[HSE06 ΔSCF on r2SCAN geometries] low-density amorphous InGaZnO₄ (5.24 g/cm³), O atom (of a hydroxyl; neighbours Ga at 1.93 Å (which has 3 O), In at 2.09 Å (5 O), In at 2.62 Å (6 O); H at 1.012 Å; 1.01 Å from the defect) at interstitial H (charge -1; as a hydroxyl; nearest metals Ga at 2.5 Å, In at 2.6 Å, In at 2.8 Å, In at 2.8 Å and In at 3.1 Å) (remark: a learned potential made the glass; metals trap two of the electrons, and in HSE06 such forms are almost never as stable as charge +1; without the cell's charged background, about 0.2 eV higher per unit of positive charge): core-level O 1s binding-energy shift (relative to its element's mean in the defect-free film) = 1.19 eV
[optB88-vdW//rev-vdW-DF2] CH₃C(CH₃)NH(ads) → CH₃C(CH₃)N(ads) + H(ads) on the Mo(111) surface (remark: not checked against measurements): reaction energy (each species adsorbed separately) = -0.41 eV
[rev-vdW-DF2] CH₃C(C)C(CH)CH₃* + O* -> CH₃C(C)C(C)CH₃* + OH* on Ru (101̄1) (remark: not checked against measurements): reaction energy (each species adsorbed separately) = 0.07 eV
[HSE06 hybrid DFT] alpha-GaN, V_Ga defect, charge -1, spin 1, about Cs symmetry, nucleus: Ga with 4 N at 1.86 to 1.98 Å, 3.85 Å from the atom with the most spin, mean of 2 alike (remark: the isotropic part lacks core polarization): isotropic ⁶⁹Ga hyperfine coupling a = -4.75 MHz, axial ⁶⁹Ga hyperfine coupling b (A∥ = a + 2b) = 0.32 MHz
[r2SCAN meta-GGA] C (Fd3̄m), in compression along [111], other stresses relaxed: distance between the C-C neighbours that the load stretches most (at 28.5% compressive strain) = 1.583 Å, distance between the C-C neighbours that the load stretches most (at 29% compressive strain) = 1.593 Å, distance between the C-C neighbours that the load stretches most (at 30% compressive strain) = 1.630 Å
[ωB97X-D3(BJ)] gaseous W(CO)5(PH3)⁺, doublet, cation of: pentacarbonyl(phosphine)tungsten: Hirshfeld charge on the W atom = 0.10 e, least positive Hirshfeld charge on one carbonyl ligand = 0.10 e, most positive Hirshfeld charge on one carbonyl ligand = 0.13 e, Hirshfeld charge on the phosphine ligand = 0.36 e, Hirshfeld spin population on the W atom = 0.64, lowest Hirshfeld spin population on one carbonyl ligand = 0.05
[r2SCAN+rVV10] dried a-SiO₂ with strained, exposed Si sites and 1.4 free OH/nm², reaction [C2H6N]* + MoCl5 → Cl* + [C2H6N]MoCl4 at a full inhibitor layer of (dimethylamino)trimethylsilane (bound by SiMe3(NMe2) → SiC3H9* + C2H6N*; 0.7 per nm²), 1.45 nm² cell (remark: one patch of a glass that a learned potential made; the slab has a lower form): Bader charge of the reacting Si atom at the transition state = 3.23 e, Bader charge of the reacting N atom at the transition state = -1.18 e, Bader charge of the reacting Mo atom at the transition state = 2.11 e, Bader charge of the reacting Cl atom at the transition state = -0.68 e
[r2SCAN+rVV10] silicon (100) surface, 2×1 dimer reconstruction, with one hydrogen atom on each dimer atom, reaction Si-H* + SiHCl3 → Si-Cl* + SiH2Cl2, 1.18 nm² cell: length of the new Si-Cl bond in the product = 2.08 Å